Calculations on Nd3Pt4 (R-3) with r2SCAN yield an average volume of neodymium atoms by Bader partitioning of 18.2 Å^3 and an average volume of platinum atoms by Bader partitioning of 25.4 Å^3.
Calculations on Pt2Sn (Pnma) with r2SCAN yield an average volume of platinum atoms by Bader partitioning of 18.9 Å^3 and an average volume of tin atoms by Bader partitioning of 14.6 Å^3.
With r2SCAN, we obtain for LiCa2Zn2P3 (P63/mmc) an average volume of lithium atoms by Bader partitioning of 3.3 Å^3, an average volume of calcium atoms by Bader partitioning of 13.7 Å^3, an average volume of zinc atoms by Bader partitioning of 14.3 Å^3 and an average volume of phosphorus atoms by Bader partitioning of 31.0 Å^3.
With r2SCAN+U, we obtain for CaCuMg14O16 (Pmmm) an average volume of calcium atoms by Bader partitioning of 9.7 Å^3, an average volume of copper atoms by Bader partitioning of 8.8 Å^3, an average volume of magnesium atoms by Bader partitioning of 4.6 Å^3 and an average volume of oxygen atoms by Bader partitioning of 14.1 Å^3.
With r2SCAN, we obtain for BaCu8As4 (I4/m) an average volume of barium atoms by Bader partitioning of 26.7 Å^3, an average volume of copper atoms by Bader partitioning of 12.6 Å^3 and an average volume of arsenic atoms by Bader partitioning of 21.6 Å^3.
Calculations on MnP3 (Pnma) with r2SCAN yield an average volume of manganese atoms by Bader partitioning of 9.9 Å^3 and an average volume of phosphorus atoms by Bader partitioning of 16.3 Å^3.
Calculations on Ca2Pd3GaAl4 (P-4m2) with r2SCAN yield an average volume of calcium atoms by Bader partitioning of 14.1 Å^3, an average volume of palladium atoms by Bader partitioning of 31.7 Å^3, an average volume of gallium atoms by Bader partitioning of 24.3 Å^3 and an average volume of aluminum atoms by Bader partitioning of 10.8 Å^3.
With r2SCAN, we obtain for TaW6Mo (P4/mmm) an average volume of tantalum atoms by Bader partitioning of 13.8 Å^3, an average volume of tungsten atoms by Bader partitioning of 16.7 Å^3 and an average volume of molybdenum atoms by Bader partitioning of 14.8 Å^3.
With r2SCAN+rVV10, we obtain for CsCl-type ThBi an average volume of thorium atoms by Bader partitioning of 26.7 Å^3 and an average volume of bismuth atoms by Bader partitioning of 34.1 Å^3.
With r2SCAN+rVV10, we obtain for PbSn3Se4 (Cmmm) an average volume of lead atoms by Bader partitioning of 25.3 Å^3, an average volume of tin atoms by Bader partitioning of 23.7 Å^3 and an average volume of selenium atoms by Bader partitioning of 30.6 Å^3.
With r2SCAN, we obtain for La2Ni4InSi3 (P-4m2) an average volume of lanthanum atoms by Bader partitioning of 20.2 Å^3, an average volume of nickel atoms by Bader partitioning of 15.1 Å^3, an average volume of indium atoms by Bader partitioning of 18.3 Å^3 and an average volume of silicon atoms by Bader partitioning of 17.2 Å^3.
With r2SCAN, we obtain for RbNa2B6O10Br (Pnma) an average volume of rubidium atoms by Bader partitioning of 28.1 Å^3, an average volume of sodium atoms by Bader partitioning of 9.4 Å^3, an average volume of boron atoms by Bader partitioning of 1.4 Å^3, an average volume of oxygen atoms by Bader partitioning of 15.5 Å^3 and an average volume of bromine atoms by Bader partitioning of 45.9 Å^3.
With r2SCAN+rVV10, we obtain for Cs2Li2CeSe4 (C2/m) an average volume of cesium atoms by Bader partitioning of 37.9 Å^3, an average volume of lithium atoms by Bader partitioning of 3.7 Å^3, an average volume of cerium atoms by Bader partitioning of 19.7 Å^3 and an average volume of selenium atoms by Bader partitioning of 40.0 Å^3.
With r2SCAN, we obtain for Sr2RhCuZn6 (Fm-3m) an average volume of strontium atoms by Bader partitioning of 20.6 Å^3, an average volume of rhodium atoms by Bader partitioning of 23.1 Å^3, an average volume of copper atoms by Bader partitioning of 16.5 Å^3 and an average volume of zinc atoms by Bader partitioning of 21.8 Å^3.
With r2SCAN, we obtain for Hf2ON2 (Cc) an average volume of hafnium atoms by Bader partitioning of 10.7 Å^3, an average volume of oxygen atoms by Bader partitioning of 13.0 Å^3 and an average volume of nitrogen atoms by Bader partitioning of 14.2 Å^3.
Calculations on La2Ga2Al (P4/mbm) with r2SCAN yield an average volume of lanthanum atoms by Bader partitioning of 24.5 Å^3, an average volume of gallium atoms by Bader partitioning of 25.9 Å^3 and an average volume of aluminum atoms by Bader partitioning of 25.2 Å^3.
Calculations on Ba2SrPuO6 (P21/c) with r2SCAN+U yield an average volume of barium atoms by Bader partitioning of 24.5 Å^3, an average volume of strontium atoms by Bader partitioning of 16.1 Å^3, an average volume of plutonium atoms by Bader partitioning of 13.6 Å^3 and an average volume of oxygen atoms by Bader partitioning of 15.5 Å^3.
With r2SCAN+rVV10, we obtain for Ca3Y3AgTe8 (R-3m) an average volume of silver atoms by Bader partitioning of 21.6 Å^3, an average volume of calcium atoms by Bader partitioning of 14.7 Å^3, an average volume of yttrium atoms by Bader partitioning of 16.4 Å^3 and an average volume of tellurium atoms by Bader partitioning of 45.6 Å^3.
With r2SCAN, we obtain for Na2TcF7 (C2/c) an average volume of sodium atoms by Bader partitioning of 8.7 Å^3, an average volume of technetium atoms by Bader partitioning of 8.9 Å^3 and an average volume of fluorine atoms by Bader partitioning of 14.1 Å^3.
With r2SCAN, we obtain for Y2TiPt9 (P4/mmm) an average volume of yttrium atoms by Bader partitioning of 12.1 Å^3, an average volume of titanium atoms by Bader partitioning of 8.8 Å^3 and an average volume of platinum atoms by Bader partitioning of 18.3 Å^3.
Calculations on MnPd9In2 (P4/mmm) with r2SCAN yield an average volume of manganese atoms by Bader partitioning of 10.9 Å^3, an average volume of palladium atoms by Bader partitioning of 16.3 Å^3 and an average volume of indium atoms by Bader partitioning of 14.5 Å^3.
Calculations on CuAu9In2 (P4/mmm) with r2SCAN yield an average volume of copper atoms by Bader partitioning of 11.7 Å^3, an average volume of gold atoms by Bader partitioning of 18.8 Å^3 and an average volume of indium atoms by Bader partitioning of 15.3 Å^3.
Calculations on NaZnVF6 (P-31c) with r2SCAN+U yield an average volume of sodium atoms by Bader partitioning of 8.3 Å^3, an average volume of zinc atoms by Bader partitioning of 8.7 Å^3, an average volume of vanadium atoms by Bader partitioning of 7.7 Å^3 and an average volume of fluorine atoms by Bader partitioning of 15.0 Å^3.
With r2SCAN+rVV10, we obtain for CsRb2TlBi2 (Ibam) an average volume of cesium atoms by Bader partitioning of 44.7 Å^3, an average volume of rubidium atoms by Bader partitioning of 34.8 Å^3, an average volume of thallium atoms by Bader partitioning of 31.4 Å^3 and an average volume of bismuth atoms by Bader partitioning of 64.1 Å^3.
With r2SCAN, we obtain for La2Ta2O5Se2 (I4/mmm) an average volume of lanthanum atoms by Bader partitioning of 18.9 Å^3, an average volume of tantalum atoms by Bader partitioning of 11.0 Å^3, an average volume of oxygen atoms by Bader partitioning of 14.8 Å^3 and an average volume of selenium atoms by Bader partitioning of 28.8 Å^3.
With r2SCAN+rVV10, we obtain for Ba3Ta2S8 (R-3m) an average volume of barium atoms by Bader partitioning of 27.4 Å^3, an average volume of tantalum atoms by Bader partitioning of 14.2 Å^3 and an average volume of sulfur atoms by Bader partitioning of 31.3 Å^3.
Calculations on ordered Cs0.5Rb0.5C (Pnma) with r2SCAN yield an average volume of cesium atoms by Bader partitioning of 40.8 Å^3, an average volume of rubidium atoms by Bader partitioning of 28.9 Å^3 and an average volume of carbon atoms by Bader partitioning of 23.8 Å^3.
Calculations on C8H14INO2Si (P21) with r2SCAN+rVV10 yield an average volume of nitrogen atoms by Bader partitioning of 10.5 Å^3, an average volume of hydrogen atoms by Bader partitioning of 6.5 Å^3, an average volume of silicon atoms by Bader partitioning of 4.7 Å^3, an average volume of carbon atoms by Bader partitioning of 9.7 Å^3, an average volume of oxygen atoms by Bader partitioning of 17.3 Å^3 and an average volume of iodine atoms by Bader partitioning of 54.4 Å^3.
Calculations on Ni7Ge4 (Imm2) with r2SCAN yield an average volume of nickel atoms by Bader partitioning of 11.0 Å^3 and an average volume of germanium atoms by Bader partitioning of 13.8 Å^3.
With r2SCAN, we obtain for Zr4Pd2N (Fd-3m) an average volume of zirconium atoms by Bader partitioning of 14.9 Å^3, an average volume of palladium atoms by Bader partitioning of 24.7 Å^3 and an average volume of nitrogen atoms by Bader partitioning of 12.7 Å^3.
With r2SCAN+rVV10, we obtain for La3AuO (Cmcm) an average volume of lanthanum atoms by Bader partitioning of 25.5 Å^3, an average volume of gold atoms by Bader partitioning of 34.6 Å^3 and an average volume of oxygen atoms by Bader partitioning of 13.5 Å^3.
With r2SCAN, we obtain for Sr5IrAu (C2/c) an average volume of strontium atoms by Bader partitioning of 33.9 Å^3, an average volume of iridium atoms by Bader partitioning of 65.9 Å^3 and an average volume of gold atoms by Bader partitioning of 67.5 Å^3.